DFT results

Ga<sub>2</sub>SeTe<sub>2</sub> (Imm2), biaxially strained by +1% in the (001) plane by DFT (LDA) → elastic strain energy 1.055 meV atom⁻¹, average in-plane stress (σ<sub>xx</sub> + σ<sub>yy</sub>)/2 (tensile > 0) 0.695 GPa
AcLuTe<sub>3</sub> (Cmcm) by r2SCAN+rVV10 → formation energy from the elements -1.76 eV per atom
YNi<sub>2</sub>Zn<sub>3</sub> (P6/mmm) by DFT-PBEsol → average volume per atom 14.8 Å³ per atom
Ca<sub>2</sub>Sc<sub>2</sub>Si<sub>2</sub>O (I4/mmm) by DFT-r2SCAN → lowest Γ-point phonon frequency excluding acoustic modes (imaginary reported as negative) 150.2 cm-1
ZrRu<sub>2</sub>Zn (P4/mmm) by BEEF-vdW → formation energy from the elements -0.32 eV per atom
Rb<sub>2</sub>BiOF<sub>5</sub> (I4mm) by DFT-r2SCAN → mean electronic dielectric constant ε<sub>∞</sub> 2.182, orientationally averaged refractive index in the long-wavelength limit 1.477
SrLaAg2Ga2 (P-3m1), +2.4% uniaxial strain along [11-20] by PET-OMAD-S (machine-learned potential) → lowest Γ-point phonon frequency excluding acoustic modes (imaginary reported as negative) 67.57 cm-1
MgYLa<sub>2</sub>O (P4/mmm) by MACE-MPA-0 (machine-learned potential) → average volume per atom 25.5 Å³ per atom
CaCdSe<sub>2</sub> (R-3m) by DFT-HSE06 → calculated E<sub>g</sub>^dir 2.616 eV
RuWO<sub>4</sub> (I4<sub>1</sub>md) by DFT-r2SCAN → average volume per atom 10.9 Å³ per atom
ordered SrS<sub>0.2</sub>Se<sub>0.8</sub> (I4/mmm), at 1 gigapascals by DFT-r2SCAN (remark: without LO-TO splitting) → maximum zone-center phonon frequency (no LO-TO splitting) 239 cm-1
WAlO<sub>4</sub> (C2/m), (001) biaxial strain, ε<sub>∥</sub> = +2%, ε<sub>⊥</sub> = 0 by DFT-HSE06 → calculated E<sub>g</sub>^dir 2.347 eV, average in-plane stress (σ<sub>xx</sub> + σ<sub>yy</sub>)/2 (tensile > 0) 11.60 GPa